DFT results

r2SCAN+rVV10 with HSE06 band edges predicts that antisite Ta on the Cu sublattice (Ta_{Cu}) in sulvanite-type Cu3TaTe4 (under the most favorable growth conditions for the defect) has an E_f(q = +2, E_F = E_VBM) of 1.27 eV, an E_f(q = +1, E_F = E_VBM) of 1.36 eV, an E_f(q = 0, E_F = E_VBM) of 2.15 eV, an E_f(q = -1, E_F = E_VBM) of 3.56 eV and an E_f(q = -2, E_F = E_VBM) of 5.54 eV.